{"formula": "RbMnSbO₄", "sg": "#62", "xc": "PBE+U", "largest local spin magnetic moment μ_spin [μ_B]": 4.560}
{"formula": "Fe₃Bi₄O₆F₆", "sg": "#217", "xc": "PBE+U", "largest local spin magnetic moment μ_spin [μ_B]": 3.760}
{"formula": "V₃BiO₄F₆", "sg": "#139", "xc": "PBE+U", "largest local spin magnetic moment μ_spin [μ_B]": 1.900}
{"formula": "Ca₃Ni₃Cu₅Sn₄", "sg": "#186", "xc": "DFT-PBE", "largest local spin magnetic moment μ_spin [μ_B]": 0.000}
{"formula": "Gd₁₂Ni₆Pb", "sg": "#204", "xc": "PBE+U", "largest local spin magnetic moment μ_spin [μ_B]": 6.980}
{"formula": "beta-TiBr₃", "case": "+2.4% equibiaxial strain in (0001)", "xc": "DFT (LDA)", "largest local spin magnetic moment μ_spin [μ_B]": 0.138, "total energy per atom referenced to zero strain [meV atom⁻¹]": 4.554, "half-trace of the in-plane stress tensor (compression negative) [GPa]": 1.102}
{"formula": "Co₁₀NiCu", "sg": "#156", "xc": "DFT-PBE", "largest local spin magnetic moment μ_spin [μ_B]": 1.766}
{"formula": "Fe₂IrPd", "sg": "#123", "case": "+1.6% equibiaxial strain in (001)", "xc": "DFT-r2SCAN", "largest local spin magnetic moment μ_spin [μ_B]": 3.293}
{"formula": "HfTiV₂O₈", "sg": "#8", "xc": "DFT-PBEsol", "largest local spin magnetic moment μ_spin [μ_B]": 0.651}
{"formula": "MnIn₂O₄", "sg": "#227", "xc": "PBE+U", "largest local spin magnetic moment μ_spin [μ_B]": 4.610}
{"formula": "CrTaO₄", "sg": "#109", "case": "in the ferromagnetic phase", "xc": "DFT-PBEsol", "largest local spin magnetic moment μ_spin [μ_B]": 2.740}
{"formula": "Cs₂VPbCl₆", "sg": "#225", "xc": "DFT-PBE", "largest local spin magnetic moment μ_spin [μ_B]": 2.357}
{"formula": "cubic Rb₂MnF₆", "case": "-0.8% equibiaxial strain in (111)", "xc": "AM05", "largest local spin magnetic moment μ_spin [μ_B]": 2.627, "total energy per atom referenced to zero strain [meV atom⁻¹]": 0.255, "half-trace of the in-plane stress tensor (compression negative) [GPa]": -0.293}
{"formula": "hexagonal Eu₂O₃", "xc": "DFT-HSE06", "largest local spin magnetic moment μ_spin [μ_B]": 5.912}
{"formula": "KFeAsO₄", "sg": "#19", "xc": "PBE+U", "largest local spin magnetic moment μ_spin [μ_B]": 3.730}
{"formula": "MnZn₃SeTe₃", "sg": "#38", "case": "under 4 GPa pressure", "xc": "DFT-PBEsol", "largest local spin magnetic moment μ_spin [μ_B]": 4.056}